First-principles data

formula; space group; theory; result
O2Sb2Se; I4/mmm; DFT (r2SCAN); mean electron mass 0.21 m_e
C14H14N12O6Zn; P-1; r2SCAN+rVV10; "mean Bader charge (Zn) 1.39 e; mean Bader charge (C) 0.77 e; mean Bader charge (O) -1.26 e; mean Bader charge (N) -0.70 e; mean Bader charge (H) 0.28 e"